Calculated properties

With DFT-r2SCAN, we obtain for the (F_O–Ba_Hf) defect complex in baddeleyite-type hafnium(IV) oxide (remark: the host may rearrange around Ba_Hf–F_O(+1); the host may rearrange around Ba_Hf(0)) an E_bind (positive means attraction) for (Ba_Hf–F_O) (q = +1) formed from Ba_Hf (q = 0) + F_O (q = +1) of 0.63 eV.